Simulation summary

crystal  symmetry  system  theory  remark  result
Nb4FeP  P4/mcc  -  PBEsol+DMFT  -  largest long-lived d-shell local moment in the paramagnetic state 0.250 Bohr magnetons; maximum equal-time d-shell moment 1.790 Bohr magnetons
Co₃Ni  P6₃/mmc  -  PBEsol+DMFT  -  largest long-lived d-shell local moment in the paramagnetic state 0.904 Bohr magnetons; maximum equal-time d-shell moment 1.645 Bohr magnetons
LiCrP₂O₇ (lithium chromium pyrophosphate)  P2₁  point defect As_O (site 1 of 7), site fraction 1/28  PBEsol+DMFT  -  largest long-lived d-shell local moment in the paramagnetic state 2.952 Bohr magnetons; maximum equal-time d-shell moment 3.076 Bohr magnetons
D024 TiPt3  P63/mmc  Cd substituting for Pt (site 2 of 2), 8.33% Cd  PBEsol+DMFT  -  largest long-lived d-shell local moment in the paramagnetic state 0.249 Bohr magnetons; maximum equal-time d-shell moment 1.598 Bohr magnetons
La₂IrRhP₂O₂  P4̄m2  point defect In_Rh, site fraction 1/4  PBEsol+DMFT  -  largest long-lived d-shell local moment in the paramagnetic state 0.128 Bohr magnetons; maximum equal-time d-shell moment 1.199 Bohr magnetons
Ba₃MnSn₂O₉  P3̄m1  neutral point defect Vac_Sn, 30-atom supercell  PBEsol+DMFT  -  largest long-lived d-shell local moment in the paramagnetic state 3.000 Bohr magnetons; maximum equal-time d-shell moment 3.211 Bohr magnetons
MnAuSe4  P2/m  Br substituting for Se (next to 2 Au and 1 Mn), 12.5% Br  PBEsol+DMFT  -  largest long-lived d-shell local moment in the paramagnetic state 2.733 Bohr magnetons; maximum equal-time d-shell moment 3.061 Bohr magnetons
CrAu₈Ag₂  P1̄  -  PBEsol+DMFT  not the ground state  largest long-lived d-shell local moment in the paramagnetic state 4.473 Bohr magnetons; maximum equal-time d-shell moment 4.536 Bohr magnetons
NiSn₂  Fm3̄m  neutral point defect Niᵢ, 24-atom supercell  PBEsol+DMFT  -  largest long-lived d-shell local moment in the paramagnetic state 0.053 Bohr magnetons; maximum equal-time d-shell moment 0.948 Bohr magnetons
Fe₄TiSi₃  P4/mmm  -  PBEsol+DMFT  -  largest long-lived d-shell local moment in the paramagnetic state 0.057 Bohr magnetons; maximum equal-time d-shell moment 1.586 Bohr magnetons
D03 triiron silicide  -  -  PBEsol+DMFT  -  largest long-lived d-shell local moment in the paramagnetic state 2.305 Bohr magnetons; maximum equal-time d-shell moment 2.580 Bohr magnetons
La₂Rh₂In  P4/mbm  -  PBEsol+DMFT  -  largest long-lived d-shell local moment in the paramagnetic state 0.045 Bohr magnetons; maximum equal-time d-shell moment 1.173 Bohr magnetons; ratio of the quasiparticle effective mass to the band mass 1.060
AlB2-type VB2  P6/mmm  Ta substituting for V, 1 in 8  PBEsol+DMFT  -  largest long-lived d-shell local moment in the paramagnetic state 0.151 Bohr magnetons; maximum equal-time d-shell moment 1.774 Bohr magnetons
VNi₄Al  C2/m  -  PBEsol+DMFT  -  largest long-lived d-shell local moment in the paramagnetic state 0.311 Bohr magnetons; maximum equal-time d-shell moment 1.908 Bohr magnetons; ratio of the quasiparticle effective mass to the band mass 1.419
InNbO4  P2/c  -  PBEsol+DMFT  -  largest long-lived d-shell local moment in the paramagnetic state 0.007 Bohr magnetons; maximum equal-time d-shell moment 1.354 Bohr magnetons
Pt3Pd5  R-3m  Au substituting for Pd (site 3 of 3), 1 in 20  PBEsol+DMFT  -  largest long-lived d-shell local moment in the paramagnetic state 0.106 Bohr magnetons; maximum equal-time d-shell moment 0.743 Bohr magnetons